At the r²SCAN level, YFe₂S₆ (P-31m, No. 162) shows an electronic DOS in a window of about ±0.2 eV centered on the Fermi energy of 0.776 states/eV per atom, a degree of spin polarisation around EF of -19.05 % and a largest atomic spin magnetic moment of 2.091 μB. At the HSE level, LaSc3As4 (Cmmm) shows an electronic DOS in a window of about ±0.2 eV centered on the Fermi energy of 0.067 states/eV per atom. According to v2-sregTM, Fe4CoGa5 (P4/mmm) has an electronic DOS in a window of about ±0.2 eV centered on the Fermi energy of 0.962 states/eV per atom, a degree of spin polarisation around EF of -70.66 % and a largest atomic spin magnetic moment of 0.789 μB. At the HSE level, RuAl₃ (P6₃/mmc, No. 194) ((11-20)-plane biaxial strain: +2%) shows an electronic DOS in a window of about ±0.2 eV centered on the Fermi energy of 0.204 states/eV per atom. At the HSE level, Lu₂MnIr₄As₃ (P-4m2, No. 115) (lattice fixed to that of La₂MnIr₄As₃) shows an electronic DOS in a window of about ±0.2 eV centered on the Fermi energy of 0.344 states/eV per atom, a degree of spin polarisation around EF of -31.84 % and a largest atomic spin magnetic moment of 3.859 μB. According to DFT-LDA, Sc₂Cu₂In (P4/mbm, No. 127) has an electronic DOS in a window of about ±0.2 eV centered on the Fermi energy of 0.660 states/eV per atom. According to WC, Hg₃Ag (Pmm2, No. 25) (lattice fixed to that of Au₃Ag) has an electronic DOS in a window of about ±0.2 eV centered on the Fermi energy of 0.223 states/eV per atom. At the HSE level, Hf₆NO (R-3, No. 148) shows an electronic DOS in a window of about ±0.2 eV centered on the Fermi energy of 0.298 states/eV per atom.